At the HSE03 level, MnCdC2O6 in R-3 shows a maximum site-projected spin moment of 4.275 μB.

At the DFT (LDA) level, Mn2AsCl in P4mm ((001) plane strained biaxially by +2.4%) shows a maximum site-projected spin moment of 3.369 μB.

According to DFT (PBE), lead strontium ruthenium oxide (PbSrRu2O6) in P4mm (remark: doubtful) has a maximum site-projected spin moment of 0.854 μB.

According to DFT (PBEsol), Pt5CoSi2Ge in Amm2 (remark: doubtful) has a maximum site-projected spin moment of 0.166 μB.